DFT-r2SCAN gives Li2SiF6 (space group P321) a mass density of 2.99 g/cc, an energy relative to competing phases of -78 meV per atom and a cohesive energy per atom of 4.84 eV/atom. As measured, Li2SiF6 (P321) has a density of 2.8 g/cm³ (hexagonal). DFT-r2SCAN gives CsSbO3 (space group R-3) an E_form of -1.71 eV/atom.